First-principles data

monoclinic CdPbTe2 (space group Cm) by DFT (PBE) (remark: doubtful: it includes the strain energy of another functional's geometry) => ΔE_f -0.4 eV atom⁻¹
trigonal GeIn2Sb2Te7 (space group P3m1) by DFT (LDA) => ΔE_f -0.2 eV atom⁻¹
tetragonal ordered MgSe0.25Te0.75 (space group P-4m2) by DFT (PBEsol) => ΔE_f -0.9 eV atom⁻¹
VSnS3Se (space group P3m1) by MACE-MPA-0 (machine-learned potential) (remark: doubtful: it includes the strain energy of another functional's geometry) => ΔE_f -0.5 eV atom⁻¹
cubic AlFe3Si (space group Pm-3m) by PET-OMat-S (machine-learned potential) => ΔE_f 0.5 eV atom⁻¹
hexagonal Mo2WNbS8 (space group P-6m2) by rVV10 => ΔE_f -1.0 eV atom⁻¹
In5Sn7 (space group I4mm) by RPBE (remark: doubtful: it includes the strain energy of another functional's geometry) => ΔE_f 0.1 eV atom⁻¹
MnPtCo2Ni4 (space group Pmm2) by AM05 (remark: doubtful: it includes the strain energy of another functional's geometry) => ΔE_f 0.0 eV atom⁻¹